First-principles data

r2SCAN meta-GGA predicts that KCrTe₂ (P3̄m1, #164) has a density of 4.83 g/cm³, an energy above competing phases of -41 meV/atom and a cohesive energy of 3.04 eV/atom.
r2SCAN meta-GGA gives Rb₂LiLaBr₆ (Fm3̄m, #225) a density of 3.74 g/cm³, an energy above competing phases of 54 meV/atom and a cohesive energy of 3.55 eV/atom. When Rb2LiLaBr6 (elpasolite, Fm-3m) is measured, the density is 3.9 g/cm³ (single crystal, Ce-doped).
r2SCAN meta-GGA predicts that Mo₄CoB₃ (I4/mcm, #140) has a density of 9.01 g/cm³, an energy above competing phases of 48 meV/atom, a cohesive energy of 6.10 eV/atom and a states at Fermi level of 0.40 per eV per atom.
DFT (PBE) gives spinel cadmium aluminum sulfide a density of 3.51 g/cm³, an energy above competing phases of 15 meV/atom and a cohesive energy of 3.80 eV/atom. In the lab, CdAl2S4 (Fd-3m) shows a density of 3.65 g/cm³ (spinel, metastable high-pressure phase, X-ray density).
DFT (PBEsol) predicts that Ti2FeCu2 (I4/mmm) has a density of 7.25 g/cm³ and a states at Fermi level of 0.71 per eV per atom.
r²SCAN+U gives Ba₇Mo₂Tc₄O₂₁ (R3̄m, #166) a density of 6.79 g/cm³.
r²SCAN+rVV10 gives CsPdPtSe₃ (C2/m, #12) a density of 6.71 g/cm³, an energy above competing phases of 1 meV/atom and a cohesive energy of 3.99 eV/atom.
DFT (PBE) gives KFeH3 (P63/mmc) a density of 2.45 g/cm³, an energy above competing phases of -12 meV/atom, a cohesive energy of 2.61 eV/atom and a states at Fermi level of 0.45 per eV per atom.
r2SCAN meta-GGA predicts that Mg₂OsH₆ (Fm3̄m, #225) has a density of 5.55 g/cm³, an energy above competing phases of -122 meV/atom and a cohesive energy of 3.24 eV/atom.
r²SCAN+D4 gives LiBi₃O₆ (R3, #146) a density of 8.14 g/cm³ and an energy above competing phases of 115 meV/atom.
DFT (PBE) gives Bi2Sb2Te3 (R-3m) a density of 7.21 g/cm³, an energy above competing phases of 6 meV/atom, a cohesive energy of 2.69 eV/atom and a states at Fermi level of 0.025 per eV per atom.
r²SCAN+U gives calcium monouranate (R3̄m, #166) a density of 7.43 g/cm³ and an energy above competing phases of -122 meV/atom. In experiments on it, the density is 7.45 g/cm³.